First-principles data

formula; space group; functional; result
Ga2Te5; Cc; r2SCAN+rVV10 and r2SCAN; 46 component of the elastic stiffness tensor in Voigt notation 0.0 GPa
La2AgInS5; Cmc21; r2SCAN meta-GGA; "44 component of the elastic stiffness tensor in Voigt notation 22.2 GPa; 55 component of the elastic stiffness tensor in Voigt notation 27.2 GPa; 66 component of the elastic stiffness tensor in Voigt notation 26.7 GPa"
POF; P21; r2SCAN+rVV10 and r2SCAN; 46 component of the elastic stiffness tensor in Voigt notation 5.5 GPa
AgZn2InS4; I-42m; r2SCAN meta-GGA; "11 component of the elastic stiffness tensor in Voigt notation 86.5 GPa; 12 component of the elastic stiffness tensor in Voigt notation 58.7 GPa; 13 component of the elastic stiffness tensor in Voigt notation 60.6 GPa; 33 component of the elastic stiffness tensor in Voigt notation 92.0 GPa; 44 component of the elastic stiffness tensor in Voigt notation 32.2 GPa; 66 component of the elastic stiffness tensor in Voigt notation 33.9 GPa"